First-principles data

| crystal | space group | system | experiment | theory | remark | result |
|---|---|---|---|---|---|---|
| h-BN | P63/mmc | - | band gap 6.4 eV (hexagonal, approximate) | r²SCAN | - | calculated widest gap in the density of states around E_F 4.765 eV; calculated energy gap between occupied and unoccupied states 4.765 eV |
| CuMg₆Pd₂ | P-3m1 | iron-for-copper substitution, substitution level 1/4 | - | LDA | doubtful: it includes the strain energy of another functional's geometry | ΔE_sub 1.51 eV |
| Ga₂RhSc₄Zn | R-3m | neutral gallium antisite on the zinc site, 32 atoms per supercell | - | GGA-PBEsol | - | density of states N(E) averaged over approximately E_F ± 0.4 eV 0.555 states/eV per atom |
| Ge₂N₈Si₃Zr | Imm2 | oxygen-for-nitrogen substitution (next to 1 Ge and 3 Si), substitution level 1/16 | - | MACE-MPA-0 (machine-learned potential) | - | ΔE_sub -2.44 eV |
| Pd3Au4Bi | I4/mmm | neutral Bi vacancy, 32-atom cell | - | r²SCAN | - | mean outward NN displacement Δr around the defect -0.090 Å; largest displacement of a host atom 0.095 Å |
| ZrInTe | P4/nmm | Se substituting for Te, 1 in 8 | - | r²SCAN+SOC | - | density of states N(E) averaged over approximately E_F ± 0.4 eV 0.516 states/eV per atom |
| C₄F₄N₄S₃SeSn₄ | Pm | - | - | PET-MAD-S 1.6 (machine-learned potential) | doubtful: it includes the strain energy of another functional's geometry | mixing energy relative to SnSCNF and SnSeCNF in the Pnma structure -0.009 meV atom⁻¹ |
| KGaSe2 | C2/c | - | - | HSE | - | CBM effective mass 0.26 m_e |
| Hf2Zr2NbN5 | Imm2 | - | - | GGA-PBEsol | - | elastic-constant Debye temperature T_D 582.3 K |
| BMg₃N₃ (0001) | P6₃/m | 4.5 Å thick | - | MVS | - | ionization energy 5.12 eV |
| Ca2AgGa3Ge4 | P-4m2 | Cu substituting for Ag, 25% Cu | - | GGA-PBEsol | - | unit cell dimension a 4.504 Å; c-axis lattice parameter 9.961 Å; mean distance between the dopant and its 4 nearest neighbours 2.486 Å; volume change per atom -1.032 % |
| LiNbO2 | P63/mmc | Co substituting for Nb, 1 in 8 | - | RS-DDH | - | calculated widest gap in the density of states around E_F 0.469 eV; calculated energy gap between occupied and unoccupied states 0.469 eV; net spin magnetisation per cell 4 Bohr magnetons; highest spin moment of any atom 2.502 Bohr magnetons |